Simulation summary

| Formula | Space group | Case | Theory | Remark | Result | experiment |
|---|---|---|---|---|---|---|
| MgGa4As4Se | R3m | - | PBEsol | - | volume 23.4 A^3/atom | - |
| Ta2Nb2Co | I4/mmm | - | r2SCAN+rVV10 | - | DOS within ~0.4 eV of E_F 0.843 states/eV per atom | - |
| magnesium beryllium selenide (MgBe3Se4) | P-43m | - | PBEsol | - | birefringence Δn (n_e − n_o) 0.000 | - |
| intermetallic Pd2Tl3 | P-3m1 | - | r2SCAN-L | - | volume 23.0 A^3/atom | - |
| scandium aluminum nitride (ScAlN2) | P4/mmm | biaxial ε_∥ = +1.6%, (001) plane | r2SCAN | without LO-TO splitting | ω_max(Γ) 665 cm-1 | - |
| intermetallic InZr6Al | P4/mmm | - | HSE06 | - | DOS within ~0.2 eV of E_F 0.570 states/eV per atom; Voigt–Reuss–Hill shear modulus 60.04 GPa; VRH-averaged elastic modulus E 150.5 GPa; c11 156.0 GPa; c12 73.91 GPa; c13 74.93 GPa | - |
| TlSe-type InGaTe2 | - | - | HISS+SOC | - | volume 30.6 A^3/atom | - |
| intermetallic PtAuIn | Imma | - | rVV10 | - | DOS within ~0.2 eV of E_F 0.214 states/eV per atom | - |
| Zr3SeS5 | R3 | - | DD-RSH-CAM | - | theoretical E_gap 1.88 eV | - |
| Ba3Ti2S6 | I4/mmm | - | rev-vdW-DF2 | - | DOS within ~0.4 eV of E_F 0.633 states/eV per atom; spin polarisation in the vicinity of the Fermi level 11.59 %; maximum spin magnetic moment on a single atom 0.149 μB | - |
| SiSbSe3 | R-3 | - | rVV10 | - | theoretical minimum direct band gap 0.237 eV | - |
| zinc aluminum selenide (ZnAl2Se4) | I-42m | - | WC | doubtful: it includes the strain energy of another functional's geometry | formation energy from the elements -0.80 eV/atom | - |
| copper nitride (Cu3N) | Pm-3m | +2.25% biaxial strain in (001), no Poisson relaxation | r2SCAN | - | theoretical minimum direct band gap 0.918 eV | Cu3N (Pm-3m): smallest direct gap 1.9 eV (direct Tauc gap, N-rich film sputtered in N2+Ar at 5.0 Pa, surface oxidised, transmission) |
| Sr4MnPdO6 | C2/m | - | GAM | doubtful: the cell and its end members may not have kept one structure | formation energy referenced to the Immm phases of Sr2MnO3 and Sr2PdO3 -24.34 meV per atom | - |
| intermetallic W3MoRu2 | Cmmm | - | HSE06 | without LO-TO splitting | ω_max(Γ) 261 cm-1 | - |
| SnGe3Pb8 | P3m1 | - | HSE06 | - | theoretical E_gap 0.00 eV | - |